Calculated properties

Cu7Ge (Immm)
functional: DFT-r2SCAN
average DOS within approximately ±0.4 eV of the Fermi level: 0.275 states/eV per atom

(100)-oriented TaNb8 surface (I4/mmm), 14.7 Å thick layer
functional: DFT-HSE06
calculated E_g: 0.00 eV